Calculated properties

zinc blende Al0.75Sc0.25N with Hf on 8.33% of the cation sites and C on 8.33% of the anion sites, stress-free, one quasi-random Al32Sc12Hf4C4N44 cell
functional: r2SCAN+rVV10
remark: not checked against measurements
energy relative to the wurtzite phase: 135.4 meV per formula unit

cubic rocksalt (B1) AlN with 16.7% scandium substitution on the cation sublattice, unstressed, disorder represented by a single Al40Sc8N48 quasirandom cell
functional: r2SCAN
remark: the same calculation in r2SCAN+rVV10 missed its lab check
energy relative to the wurtzite phase: 269.5 meV per formula unit